monoclinic YZr2TaO8 (21-1) [#13]
functional: r²SCAN
ionisation energy: 6.70 eV

tetragonal Sc5CS4 [#87]
functional: phonons alone in r2SCAN, at 300 K
r2SCAN electron mean free path at room temperature, including any spin-orbit correction: 5.7 nm
r2SCAN electron-phonon resistivity at room temperature, SOC-corrected where applicable: 24.67 μΩ·cm

rhombohedral BIT [#148]
functional: r²SCAN
rigidity modulus: 81 GPa
E: 206 GPa

hexagonal NaBeP [#187]
functional: r2SCAN+rVV10
rigidity modulus: 38 GPa
E: 93 GPa